Computed values

compound & symmetry & functional & remark & result & observed \\
\hline
trigonal CuInP$_{2}$Se$_{6}$ & P$\bar{3}$1c & r2SCAN and r2SCAN+rVV10 & has imaginary modes & clamped-ion dielectric permittivity ε(∞) 9.05; n 3.01; optical anisotropy Δn 0.802; R (below E$_{g}$) 0.251; α$_{e}$ 40.7 Å³ per formula unit; maximum polar LO phonon wavenumber 440 cm^-1 & - \\
CaTe & Pm-3m & hybrid DFT (HSE06) & - & clamped-ion dielectric permittivity ε(∞) 7.55; n 2.75; optical anisotropy Δn 0.000; R (below E$_{g}$) 0.218; α$_{e}$ 9.69 Å³ per formula unit & - \\
tetragonal EuO$_{4}$V & I4$_{1}$/amd & r2SCAN and HSE06 & - & clamped-ion dielectric permittivity ε(∞) 3.89; ionic dielectric constant 11.2; n 1.97; optical anisotropy Δn 0.209; R (below E$_{g}$) 0.107; α$_{e}$ 9.78 Å³ per formula unit & - \\
tetragonal Mn$_{9}$O$_{16}$Zn$_{3}$ & P$\bar{4}$m2 & r2SCAN+U and HSE06 & - & clamped-ion dielectric permittivity ε(∞) 4.58; ionic dielectric constant 6.20; n 2.14; optical anisotropy Δn 0.261; R (below E$_{g}$) 0.132; α$_{e}$ 39.9 Å³ per formula unit & - \\
monoclinic MoO$_{5}$Pb$_{2}$ & C2/m & DFT (r2SCAN) & - & clamped-ion dielectric permittivity ε(∞) 4.39; ionic dielectric constant 15.7; n 2.09; optical anisotropy Δn 0.117; R (below E$_{g}$) 0.125; α$_{e}$ 17.7 Å³ per formula unit & refractive index 2.226 (mean index) \\
orthorhombic AsCdP & I2$_{1}$2$_{1}$2$_{1}$ & DFT (r2SCAN) & - & clamped-ion dielectric permittivity ε(∞) 11.0; ionic dielectric constant 4.57; n 3.32; optical anisotropy Δn 0.425; R (below E$_{g}$) 0.288; α$_{e}$ 13.2 Å³ per formula unit & - \\
orthorhombic BaO$_{16}$Ta$_{6}$ & Amm2 & hybrid DFT (HSE06) & - & clamped-ion dielectric permittivity ε(∞) 4.65; n 2.16; optical anisotropy Δn 0.246; R (below E$_{g}$) 0.134; α$_{e}$ 39.6 Å³ per formula unit & - \\
tetragonal Ba$_{2}$O$_{8}$Si$_{2}$Ti & P4bm & hybrid DFT (HSE06) & - & clamped-ion dielectric permittivity ε(∞) 3.03; n 1.74; optical anisotropy Δn 0.017; R (below E$_{g}$) 0.073; α$_{e}$ 18.3 Å³ per formula unit & refractive index 1.775 (fresnoite), size of the birefringence 0.01 (fresnoite, single crystal, at 589 nm, synthetic) \\
tetragonal Ag$_{2}$MgS$_{4}$Si & I$\bar{4}$ & hybrid DFT (HSE06) & - & clamped-ion dielectric permittivity ε(∞) 4.96; n 2.23; optical anisotropy Δn 0.066; R (below E$_{g}$) 0.144; α$_{e}$ 23.5 Å³ per formula unit & - \\
tetragonal LaMo$_{2}$O$_{8}$Sr & I$\bar{4}$ & hybrid DFT (HSE06) & - & clamped-ion dielectric permittivity ε(∞) 4.03; n 2.01; optical anisotropy Δn 0.034; R (below E$_{g}$) 0.112; α$_{e}$ 20.7 Å³ per formula unit & - \\
monoclinic Cu$_{2}$F$_{6}$Ni & C2/m & r2SCAN+U and HSE06 & - & clamped-ion dielectric permittivity ε(∞) 2.52; ionic dielectric constant 3.17; n 1.59; optical anisotropy Δn 0.094; R (below E$_{g}$) 0.051; α$_{e}$ 8.09 Å³ per formula unit & - \\
triclinic CoCuO$_{7}$P$_{2}$ & P1 & hybrid DFT (HSE06) & - & clamped-ion dielectric permittivity ε(∞) 3.11; n 1.76; optical anisotropy Δn 0.086; R (below E$_{g}$) 0.076; α$_{e}$ 11.9 Å³ per formula unit & - \\
tetragonal Cl$_{10}$K$_{4}$ORu$_{2}$ & I4/mmm & r2SCAN and r2SCAN+rVV10 & - & clamped-ion dielectric permittivity ε(∞) 3.92; ionic dielectric constant 3.08; n 1.98; optical anisotropy Δn 0.520; R (below E$_{g}$) 0.108; α$_{e}$ 49.3 Å³ per formula unit & - \\
Ce(CO3)F & P-62c & r2SCAN+U and HSE06 & - & clamped-ion dielectric permittivity ε(∞) 3.09; ionic dielectric constant 8.97; n 1.76; optical anisotropy Δn 0.100; R (below E$_{g}$) 0.076; α$_{e}$ 7.01 Å³ per formula unit & refractive index 1.717 (bastnaesite) \\
AgPbOBr & P4/nmm & r2SCAN and r2SCAN+rVV10 & has imaginary modes & clamped-ion dielectric permittivity ε(∞) 4.57; n 2.14; optical anisotropy Δn 0.045; R (below E$_{g}$) 0.131; α$_{e}$ 13.7 Å³ per formula unit; maximum polar LO phonon wavenumber 506 cm^-1 & - \\
hexagonal CFLaO$_{3}$ & P$\bar{6}$2m & DFT (r2SCAN) & - & clamped-ion dielectric permittivity ε(∞) 3.11; ionic dielectric constant 9.85; n 1.76; optical anisotropy Δn 0.123; R (below E$_{g}$) 0.076; α$_{e}$ 7.36 Å³ per formula unit & - \\
InP4N7 & Pmn21 & DFT (r2SCAN) & - & clamped-ion dielectric permittivity ε(∞) 4.90; ionic dielectric constant 11.4; n 2.21; optical anisotropy Δn 0.053; R (below E$_{g}$) 0.143; α$_{e}$ 19.2 Å³ per formula unit & - \\
monoclinic F$_{2}$H$_{5}$InN$_{2}$ & P2$_{1}$/c & r2SCAN and r2SCAN+rVV10 & - & clamped-ion dielectric permittivity ε(∞) 2.61; ionic dielectric constant 3.20; n 1.62; optical anisotropy Δn 0.049; R (below E$_{g}$) 0.055; α$_{e}$ 7.30 Å³ per formula unit & - \\
tetragonal As$_{4}$CdGe$_{2}$Zn & I$\bar{4}$ & DFT (r2SCAN) & - & clamped-ion dielectric permittivity ε(∞) 14.6; ionic dielectric constant 1.97; n 3.82; optical anisotropy Δn 0.124; R (below E$_{g}$) 0.343; α$_{e}$ 37.4 Å³ per formula unit & - \\
triclinic Ba$_{2}$Cu$_{2}$F$_{12}$Ni & P$\bar{1}$ & hybrid DFT (HSE06) & - & clamped-ion dielectric permittivity ε(∞) 3.28; n 1.81; optical anisotropy Δn 0.212; R (below E$_{g}$) 0.083; α$_{e}$ 23.1 Å³ per formula unit & - \\
orthorhombic AuLiS & Fddd & DFT (r2SCAN) & - & clamped-ion dielectric permittivity ε(∞) 6.26; ionic dielectric constant 3.78; n 2.50; optical anisotropy Δn 0.086; R (below E$_{g}$) 0.184; α$_{e}$ 8.69 Å³ per formula unit & - \\
CaGeVO5 & C2/c & r2SCAN+U and HSE06 & has imaginary modes & clamped-ion dielectric permittivity ε(∞) 4.32; n 2.08; optical anisotropy Δn 0.306; R (below E$_{g}$) 0.123; α$_{e}$ 11.9 Å³ per formula unit; maximum polar LO phonon wavenumber 885 cm^-1 & - \\
tetragonal AgSe$_{2}$Y & P$\bar{4}$2$_{1}$m & hybrid DFT (HSE06) & - & clamped-ion dielectric permittivity ε(∞) 7.33; n 2.71; optical anisotropy Δn 0.123; R (below E$_{g}$) 0.212; α$_{e}$ 15.9 Å³ per formula unit & - \\
monoclinic F$_{5}$Ir & C2/c & r2SCAN+rVV10 and HSE06 & - & clamped-ion dielectric permittivity ε(∞) 3.06; ionic dielectric constant 1.02; n 1.75; optical anisotropy Δn 0.200; R (below E$_{g}$) 0.074; α$_{e}$ 7.34 Å³ per formula unit & - \\
trigonal Ba$_{3}$MgNbO$_{9}$Ta & P3m1 & DFT (r2SCAN) & - & clamped-ion dielectric permittivity ε(∞) 4.37; ionic dielectric constant 27.6; n 2.09; optical anisotropy Δn 0.029; R (below E$_{g}$) 0.124; α$_{e}$ 26.0 Å³ per formula unit & - \\
zircon-type ScPO4 & I41/amd & DFT (r2SCAN) & - & clamped-ion dielectric permittivity ε(∞) 3.55; ionic dielectric constant 7.46; n 1.88; optical anisotropy Δn 0.128; R (below E$_{g}$) 0.094; α$_{e}$ 6.90 Å³ per formula unit & - \\
monoclinic GeMgO$_{8}$P$_{2}$ & C2/m & hybrid DFT (HSE06) & - & clamped-ion dielectric permittivity ε(∞) 2.84; n 1.69; optical anisotropy Δn 0.037; R (below E$_{g}$) 0.065; α$_{e}$ 11.4 Å³ per formula unit & - \\
CdV2(P2O7)2 & P-1 & r2SCAN+U and HSE06 & - & clamped-ion dielectric permittivity ε(∞) 3.05; ionic dielectric constant 6.94; n 1.75; optical anisotropy Δn 0.090; R (below E$_{g}$) 0.074; α$_{e}$ 24.2 Å³ per formula unit & - \\
trigonal Ag$_{2}$S$_{2}$Sr & P$\bar{3}$m1 & DFT (r2SCAN) & - & clamped-ion dielectric permittivity ε(∞) 6.24; ionic dielectric constant 7.77; n 2.50; optical anisotropy Δn 0.005; R (below E$_{g}$) 0.184; α$_{e}$ 16.9 Å³ per formula unit & - \\
orthorhombic BrIn$_{5}$S$_{5}$ & Pmn2$_{1}$ & DFT (r2SCAN) & - & clamped-ion dielectric permittivity ε(∞) 7.42; ionic dielectric constant 18.4; n 2.72; optical anisotropy Δn 0.093; R (below E$_{g}$) 0.214; α$_{e}$ 44.5 Å³ per formula unit & - \\
rhombohedral BrNSr$_{2}$ & R$\bar{3}$m & hybrid DFT (HSE06) & - & clamped-ion dielectric permittivity ε(∞) 4.35; n 2.09; optical anisotropy Δn 0.037; R (below E$_{g}$) 0.124; α$_{e}$ 12.4 Å³ per formula unit & - \\
Na4TeO5 & P-1 & DFT (r2SCAN) & - & clamped-ion dielectric permittivity ε(∞) 2.86; ionic dielectric constant 9.49; n 1.69; optical anisotropy Δn 0.080; R (below E$_{g}$) 0.066; α$_{e}$ 11.1 Å³ per formula unit & - \\